At the r2SCAN+rVV10 level, a shorted capacitor of wurtzite Al0.75Y0.25N (0001) between W(110) electrodes (8 cation planes thick, ordered alloy with zigzag chains of the rarer cation, bcc W strained to fit the film, single domain, planes counted from the interface that the polarization points away from) (remark: not checked against measurements; the electrode is strained by up to 5.4%; an interface reacted) shows a density of states at the Fermi level in cation plane 1 of 0.044 per eV per cation, a density of states at the Fermi level in cation plane 2 of 0.0028 per eV per cation, a density of states at the Fermi level in cation plane 3 of 0.00048 per eV per cation, a density of states at the Fermi level in cation plane 4 of 7.3e-05 per eV per cation, a density of states at the Fermi level in cation plane 5 of 0.00013 per eV per cation and a density of states at the Fermi level in cation plane 6 of 0.0014 per eV per cation. At the r2SCAN+rVV10 level, a short-circuited W(110)/HfO2(001)/W(110) capacitor with a polar Pca2_1 film (8 cation planes thick, bcc W strained to fit the film, abrupt single-domain model, polarization counted from cubic fluorite, with 1/2 O removed for each outermost cation at its top interface, polarized toward the top interface, planes counted from the interface that the polarization points away from) (remark: not checked against measurements) shows a density of states at the Fermi level in cation plane 1 of 0.10 per eV per cation, a density of states at the Fermi level in cation plane 2 of 0.0062 per eV per cation, a density of states at the Fermi level in cation plane 3 of 0.00032 per eV per cation, a density of states at the Fermi level in cation plane 4 of 3.1e-05 per eV per cation, a density of states at the Fermi level in cation plane 5 of 0.00014 per eV per cation and a density of states at the Fermi level in cation plane 6 of 0.0021 per eV per cation. According to r2SCAN+rVV10, a polar orthorhombic Hf0.5Zr0.5O2(111) thin film (space group Pca2_1) with rhodium (111) top and bottom electrodes shorted together (6 cation planes thick, ordered alloy, fcc Rh strained to fit the film, abrupt single-domain model, polarization counted from cubic fluorite, with 1/2 O added and 1/2 H added for each outermost cation at its top interface, polarized toward the top interface, planes counted from the interface that the polarization points away from) (remark: not checked against measurements) has a density of states at the Fermi level in cation plane 1 of 0.043 per eV per cation, a density of states at the Fermi level in cation plane 2 of 0.0025 per eV per cation, a density of states at the Fermi level in cation plane 3 of 0.00011 per eV per cation, a density of states at the Fermi level in cation plane 4 of 6.8e-05 per eV per cation, a density of states at the Fermi level in cation plane 5 of 0.0012 per eV per cation and a density of states at the Fermi level in cation plane 6 of 0.028 per eV per cation. At the r2SCAN+rVV10 level, a shorted capacitor of tetragonal (P42/nmc) Hf0.5Zr0.5O2 (100) between Ta-ended TaN(111) electrodes (8 cation planes thick, ordered alloy, clamped to the polar phase's lattice, pseudocubic indices, fourfold axis in the plane along the polar phase's long axis, rock-salt TaN strained to fit the film, abrupt single-domain model, planes counted from an interface, mean of both sides) (remark: not checked against measurements; some inner layers became distorted; an electrode reconstructed) shows a density of states at the Fermi level in cation plane 1 of 0.15 per eV per cation, a density of states at the Fermi level in cation plane 2 of 0.024 per eV per cation, a density of states at the Fermi level in cation plane 3 of 0.0028 per eV per cation and a density of states at the Fermi level in cation plane 4 of 0.000305 per eV per cation. At the r2SCAN+rVV10 level, a (001)-oriented ferroelectric KNbO3 film (P4mm) sandwiched between short-circuited iridium-terminated IrAl(001) electrodes (film of 16 cation layers, bottom termination NbO2, top termination KO, CsCl-structure IrAl electrodes matched to the film lattice, ideal abrupt interfaces, single-domain, P directed away from the bottom interface, planes numbered from the bottom interface) (remark: not checked against measurements; the electrode is strained by up to 6.1%) shows a density of states at the Fermi level in cation plane 1 of 0.34 per eV per cation, a density of states at the Fermi level in cation plane 2 of 0.0052 per eV per cation, a density of states at the Fermi level in cation plane 3 of 0.024 per eV per cation, a density of states at the Fermi level in cation plane 4 of 0.00047 per eV per cation, a density of states at the Fermi level in cation plane 5 of 0.0036 per eV per cation and a density of states at the Fermi level in cation plane 6 of 6.6e-05 per eV per cation. At the r2SCAN+rVV10 level, a shorted capacitor of wurtzite Ga0.67Sc0.33N (0001) between Hf(0001) electrodes (8 cation planes thick, ordered alloy with zigzag chains of the rarer cation, hcp Hf strained to fit the film, single domain, planes counted from the interface that the polarization points away from) (remark: not checked against measurements; an interface reacted) shows a density of states at the Fermi level in cation plane 1 of 0.31 per eV per cation, a density of states at the Fermi level in cation plane 2 of 0.041 per eV per cation, a density of states at the Fermi level in cation plane 3 of 0.0043 per eV per cation, a density of states at the Fermi level in cation plane 4 of 0.00075 per eV per cation, a density of states at the Fermi level in cation plane 5 of 0.00074 per eV per cation and a density of states at the Fermi level in cation plane 6 of 0.0054 per eV per cation. At the r2SCAN+rVV10 level, tetragonal (P4mm) BaTiO3(001) sandwiched between short-circuited V(001) electrodes (17 cation planes thick, ending in BaO, bcc V strained to fit the film, started as one domain, polarity named as it started, planes counted from the interface that the polarization points away from) (remark: not checked against measurements; the electrode is strained by up to 5.9%; the film split into two opposed domains, so its polarization and field are only means) shows a density of states at the Fermi level in cation plane 1 of 0.033 per eV per cation, a density of states at the Fermi level in cation plane 2 of 0.57 per eV per cation, a density of states at the Fermi level in cation plane 3 of 0.0070 per eV per cation, a density of states at the Fermi level in cation plane 4 of 0.58 per eV per cation, a density of states at the Fermi level in cation plane 5 of 0.0076 per eV per cation and a density of states at the Fermi level in cation plane 6 of 0.63 per eV per cation.